First-principles data

Q: What does HSE06 with spin-orbit coupling where it matters, at 300 K give for BeSi4O9 (C2) (carriers: electrons)?
A: The density-of-states mass of the electrons in HSE06 is 0.50 mₑ.

Task: estimate the HSE06 with spin-orbit coupling where it matters, at 300 K result for FGaH2O2 (No. 2) (carriers: electrons).
Answer: density-of-states mass of the electrons in HSE06 0.42 mₑ

Task: estimate the HSE06 with spin-orbit coupling where it matters, at 300 K result for 2H-SiC (P63mc).
Answer: density-of-states mass of the electrons in HSE06 0.56 mₑ

Q: What does HSE06 with spin-orbit coupling where it matters, at 300 K give for Sc2Ga4O9 (P-3c1)?
A: The density-of-states mass of the electrons in HSE06 is 0.37 mₑ.